Simulation summary

At the r²SCAN+rVV10 level, SiH(NMe2)3 adsorbed on bare α-quartz SiO2(0001), closed by siloxane bridges (non-dissociative adsorption, θ = 0.70 nm⁻²) shows a net Bader charge of the adsorbate of 0.02 e and a ΔE_vac on adsorption of 0.11 eV.
According to rev-vdW-DF2, NO(ads) on Ru(0001) with an initial EtCp coverage of 1.9 per nm² (slab area 1.59 × 10⁻¹⁴ cm² per cell) has a net Bader charge of the adsorbate of -0.78 e, a change in surface work function after adsorption of 0.25 eV and a largest harmonic frequency of the adsorbed species of 1317 1/cm.
According to rev-vdW-DF2, CH3CHOH on CH2CHCHCH2/Mo(110) at a precoverage of 1.8 CH2CHCHCH2/nm² (slab area 1.12 × 10⁻¹⁴ cm² per cell) has a net Bader charge of the adsorbate of -0.54 e, a change in surface work function after adsorption of -0.29 eV and a largest harmonic frequency of the adsorbed species of 3488 1/cm.
According to r²SCAN+rVV10, C2F4/hydroxylated α-Al2O3(0001), bridging OH density 15.3 nm⁻² (non-dissociative adsorption, θ = 0.73 nm⁻²) has a net Bader charge of the adsorbate of -0.03 e and a ΔE_vac on adsorption of 0.21 eV.